| formula | case | theory | remark | mean length of the stretching bonds [Å] |
|---|---|---|---|---|
| amorphous SiO2 surface carrying 4.1 × 10¹⁴ OH/cm² | band of the Si-O stretch of O bonded to Hf and Si (mixed with the motion of the slab's own bonds; one mode per cell) at the reacting site before the step O-H* + O-HfCl3* → (O)2HfCl2* + HCl (earlier: HfCl4 binds at O-H and loses Cl as HCl), computational cell 1.5 nm² in area | DFT-PBEsol | one small patch, and a learned potential made the glass | 1.599 |
| Si(100)-2×1 saturated with one OH and one H per dimer (OH groups aligned on one side of the row) | band of the Si-H stretch of SiH bonded to three Si (2 modes per cell) at the reacting site before the step O-H* + MoO2Cl2 → O-MoO2Cl* + HCl, computational cell 1.2 nm² in area | rev-vdW-DF2 | - | 1.507 |